Calculated properties

formula	case	functional	remark	result
single gas-phase pair of neutral In and Ta atoms	lowest state found, E(AB) − E(A) − E(B)	scalar-relativistic MP2	not checked against measurements	potential energy of interaction with the atoms 0.45 Å apart 5490.5 eV; potential energy of interaction with the atoms 1 Å apart 266.3 eV
OSiO_ads → SiO_ads + O_ads on silicon-terminated CoSi$_{2}$(111)	-	r2SCAN+rVV10//rev-vdW-DF2	not checked against measurements	reaction energy at infinite separation of the adsorbed species 1.35 eV